First-principles data

Formula; Case; Method; Remark; Result
amorphous HfO2 surface bearing 6.7 OH groups per nm²; "reaction Hf(NMe2)4 → HfC8H24N4(H)* (in which the surface's O-H bond parts, with what it took from the surface in brackets; Hf(NMe2)4 = tetrakis(dimethylamido)hafnium) at a full inhibitor layer of octylphosphonic acid (bound by OctPO3H2 + OH* → PC8H17O3* + H* + H2O; 5.0 per nm²), less one molecule per cell,, 10 Pa gas pressure, 1.19 nm² cell"; transition-state theory on HSE06-D3(BJ)//r²SCAN+rVV10; "not checked against measurements; from a constrained structure, not a true saddle; one patch of a glass that a learned potential made; the final products' energy is unknown; the reference layer relaxed to a lower form; with estimated vibrations"; "log10 of the net rate per site in s⁻¹, ignoring competing reactions (150 °C) -44.2; log10 of the net rate per site in s⁻¹, ignoring competing reactions (250 °C) -36.8; log10 of the net rate per site in s⁻¹, ignoring competing reactions (350 °C) -31.7"
clean TiN(100); "reaction RuCpEt(CO)2 → Ru(C5H5)(CO)2* + Et* (RuCpEt(CO)2 = dicarbonyl(cyclopentadienyl)(ethyl)ruthenium) at a full inhibitor layer of bis(dimethylamino)dimethylsilane (bound by SiMe2(NMe2)2 → SiC4H12N* + C2H6N*; 1.1 per nm²), slab cell with a surface area of 1.78 nm²"; r²SCAN+rVV10; "its electronic state is in doubt; other bonds change too; the inhibitors move aside, over an unknown barrier"; "reacting Ru-C distance at the transition state 3.00 Å; reacting C-Ti distance at the transition state 2.77 Å"
amorphous SiO2 with 4.1 OH per nm²; "tetrakis(dimethylamido)hafnium adsorbed on a full inhibitor layer of (dimethylamino)dimethyl(octyl)silane (bound by SiMe2(nOct)(NMe2) + H* → SiC10H23* + C2H7N; 2.8 per nm²), 1.45 nm² cell, gas at 10 Pa"; transition-state theory on optB88-vdW//r²SCAN+rVV10; "not checked against measurements; one patch of a glass that a learned potential made; the slab has a lower form; with estimated vibrations"; log10 of the equilibrium fractional coverage by the intact molecule, ignoring reactions (250 °C) -3.4
wz-CoO(0001) with 5.7 bridging OH nm⁻², as a model of the native oxide on cobalt; "reaction [C2H5O]* + Hf(NMe2)4 → NMe2* + [C2H5O]Hf(NMe2)3 (Hf(NMe2)4 = tetrakis(dimethylamido)hafnium) at a full inhibitor layer of ethanol (bound by EtOH + OH* → C2H5O* + H2O; 5.7 per nm²), less one molecule per cell,, slab cell with a surface area of 1.40 nm²"; HSE06-D3(BJ)//r²SCAN+rVV10; "not checked against measurements; other bonds change too"; reaction energy (from the separated reactants to the separated products) 0.19 eV
clean W(110); "H2 adsorbed on a full inhibitor layer of HCOOH (bound by HCOOH → CHO2* + ½ H2; 7.4 per nm²), slab cell with a surface area of 1.48 nm²"; r²SCAN+rVV10; -; "change in the cell's dipole moment on adsorption (positive if its positive end points outward) -0.02 e Å; change in work function on adsorption 0.02 eV; zero-point correction to the adsorption energy 0.07 eV; harmonic entropy of adsorption (250 °C, 1 bar) -81 J/(mol K)"
Si-OH/Ge-H-terminated Si0.5Ge0.5(100), every dimer having OH on its Si and H on its Ge, on alternate sides of the row; reaction Ge-H* + Ru(EtCp)2 → Ge-Ru(EtCp)* + EtCpH (Ru(EtCp)2 = bis(ethylcyclopentadienyl)ruthenium), slab cell with a surface area of 1.22 nm²; HSE06-D3(BJ)//r²SCAN+rVV10; "r2SCAN+rVV10 missed its lab check on barriers; a lower path may exist; crowded by its periodic images; one random arrangement of the alloy"; "activation barrier (from the adsorbed state) 2.19 eV; transition-state energy (relative to the separated reactants) 1.12 eV"
bare Cu(100); "reaction Ru(tmm)(CO)3 → Ru(tmm)(CO)2* + CO* (Ru(tmm)(CO)3 = tricarbonyl(trimethylenemethane)ruthenium) at a full inhibitor layer of aniline (bound by aniline → C6H6N* + ½ H2; 3.9 per nm²), 1.01 nm² cell, gas at 10 Pa"; transition-state theory on rev-vdW-DF2//r²SCAN+rVV10; "not checked against measurements; a surface atom is drawn up, over an unknown barrier; from a constrained structure, not a true saddle; with estimated vibrations"; "Arrhenius activation energy of the reaction from the adsorbed state (250 °C) 2.39 eV; log10 of the rate constant of the reaction from the adsorbed state in s⁻¹ (250 °C) -10.2; log10 of the reverse rate constant in s⁻¹ (250 °C) 11.7; log10 of the forward rate per site in s⁻¹, ignoring the reverse reaction (250 °C) -19.7"
clean Ru(0001); (1,3-cyclohexadiene)(methylcyclopentadienyl)iridium adsorbed, slab cell with a surface area of 1.01 nm²; r²SCAN+rVV10; "crowded by its periodic images; the adsorbed molecule has a nearly broken bond"; "change in the cell's dipole moment on adsorption (positive if its positive end points outward) 0.95 e Å; change in work function on adsorption -1.74 eV; zero-point correction to the adsorption energy -0.21 eV; harmonic entropy of adsorption (250 °C, 1 bar) -224 J/(mol K)"
bare Mo(110); "reaction MoCl5 → MoCl4* + Cl* at a full inhibitor layer of butyltrihydroxysilane (bound by Si(nBu)(OH)3 → SiC4H11O3* + ½ H2; 5.2 per nm²), 1.54 nm² cell"; r²SCAN+rVV10; "not checked against measurements; includes a rearrangement of the surface; other bonds change too; the inhibitors move aside, over an unknown barrier; the reference layer relaxed to a lower form"; reaction energy (from the separated reactants to the adsorbed products) 0.01 eV
amorphous Ta2O5 surface bearing 4.7 OH groups per nm²; "H2 adsorbed on a full inhibitor layer of ethanol (bound by EtOH + OH* → C2H5O* + H2O; 4.7 per nm²), 10 Pa gas pressure, 1.27 nm² cell"; transition-state theory on HSE06-D3(BJ)//r²SCAN+rVV10; "r2SCAN+rVV10 missed its lab check on layers' densities and losses; one patch of a glass that a learned potential made; the slab has a lower form"; log10 of the equilibrium fractional coverage by the intact molecule, ignoring reactions (250 °C) -7.4
NiSi(010) (bare, space group Pnma, shortest axis b); "bis(ethylcyclopentadienyl)ruthenium adsorbed on a full inhibitor layer of aniline (bound by aniline → C6H6N* + H*; 2.7 per nm²), less one molecule per cell,, slab cell with a surface area of 1.13 nm²"; r²SCAN+rVV10; "not checked against measurements; crowded by its periodic images; the slab has a lower form"; molecular adsorption energy (negative if bound) -1.25 eV
a-Al2O3 (7.2 OH/nm²) bearing O-MoO2Br* from O-H* + MoO2Br2 → O-MoO2Br* + HBr; H2 adsorbed, slab cell with a surface area of 1.11 nm²; r²SCAN+rVV10; "one patch of a glass that a learned potential made; the slab has a lower form"; "change in the cell's dipole moment on adsorption (positive if its positive end points outward) 0.01 e Å; zero-point correction to the adsorption energy 0.07 eV; harmonic entropy of adsorption (250 °C, 1 bar) -80 J/(mol K)"
Ru(0001) surface covered by disordered RuO2 with 3.8 OH/nm² (Ru native-oxide model); "reaction Mo(NtBu)2(NMe2)2 → C12H29MoN4* + H* (by C-H scission; Mo(NtBu)2(NMe2)2 = bis(tert-butylimido)bis(dimethylamido)molybdenum), 10 Pa gas pressure, 1.57 nm² cell"; transition-state theory on rev-vdW-DF2//r²SCAN+rVV10; "this method missed its lab check on sticking probabilities; includes a change of the surface's moments; its electronic state is in doubt; one patch of a glass that a learned potential made; the product can fall back, so it assumes a further step that takes 1 s; with estimated vibrations"; "log10 of the net rate per site in s⁻¹, ignoring competing reactions (150 °C) -5.5; log10 of the net rate per site in s⁻¹, ignoring competing reactions (250 °C) -4.5; log10 of the net rate per site in s⁻¹, ignoring competing reactions (350 °C) -3.9; log10 of the net rate per site in s⁻¹, ignoring competing reactions (450 °C) -5.1"
amorphous TiO2 with 4.1 OH/nm² after ruthenocene reacts as O-H* + RuCp2 → O-Ru(C5H5)* + CpH; reaction Ru(C5H5)* + H2 → RuH(C5H5)* + H* (with that H on an atom that held the fragment), 10 Pa gas pressure, 1.46 nm² cell; transition-state theory on optB88-vdW//r²SCAN+rVV10; "not checked against measurements; a lower path may exist; includes a rearrangement of the surface; one patch of a glass that a learned potential made"; "Arrhenius activation energy of the reaction from the adsorbed state (250 °C) 1.03 eV; log10 of the rate constant of the reaction from the adsorbed state in s⁻¹ (250 °C) 3.0; log10 of the forward rate per site in s⁻¹, ignoring the reverse reaction (250 °C) -5.1"
clean Rh(111); "reaction Ru(EtCp)2 → Ru(EtCp)* + EtCp* (Ru(EtCp)2 = bis(ethylcyclopentadienyl)ruthenium) at a full inhibitor layer of butanethiol (bound by BuSH → C4H9S* + ½ H2; 7.0 per nm²), less one molecule per cell,, 10 Pa gas pressure, 0.99 nm² cell"; transition-state theory on rev-vdW-DF2//r²SCAN+rVV10; "not checked against measurements; a surface atom is drawn up, over an unknown barrier; from a constrained structure, not a true saddle; its electronic state is in doubt; r2SCAN+rVV10's magnetism here may be an artefact; the final products' energy is unknown; the reference layer relaxed to a lower form; with estimated vibrations"; "log10 of the net rate per site in s⁻¹, ignoring competing reactions (150 °C) -61.3; log10 of the net rate per site in s⁻¹, ignoring competing reactions (250 °C) -49.8; log10 of the net rate per site in s⁻¹, ignoring competing reactions (350 °C) -42.0"